Simulation summary

| Formula | Symmetry | System | Theory | Density of states within about 0.2 eV of the Fermi level [states/eV per atom] |
|---|---|---|---|---|
| Hf6Zn7 | R-3m | (10-11) surface, 13.3 Å film | DFT-r2SCAN | 0.919 |